Simulation summary

Compound & Space group & System & Method & Remark & Calculated band gap [eV] & measured \\
\hline
hexagonal boron nitride & - & -0.8% uniaxial strain along [1-100] & SCAN & doubtful: the k-points may have missed a band edge, or a crossing of bands & 4.02 & unstrained BN (hexagonal (h-BN), P63/mmc): band gap = 5.8 eV (reflection) \\
tetragonal Nb2Se5 & I4/mmm, no. 139 & - & GFN1-xTB (tight binding) & doubtful: it relaxed to a cell whose proportions differ from the given one's by over 8% & 0.00 & - \\
monoclinic Mg4Zn3O7 & C2/m, no. 12 & C2/m order with 52% unlike pairs & HSE06@PBE & - & 4.20 & - \\
SnGeSe4 & I-4 & - & HSE06@PBE & - & 2.26 & - \\
rhombohedral Cd3Hg2Te5 & R3m, no. 160 & - & PBE & - & 0.00 & - \\
tetragonal bismuth oxyselenide (Bi2O2Se) & I4/mmm, no. 139 & - & PBE & - & 0.53 & - \\
tetragonal K2TiMoO6 & P4/mmm, no. 123 & on the lattice of K2ZrMoO6 & PBE & - & 0.00 & - \\
monoclinic SnGeSb4Se8 & Cm, no. 8 & +1.5% biaxial strain in the (010) plane & r2SCAN & - & 0.47 & - \\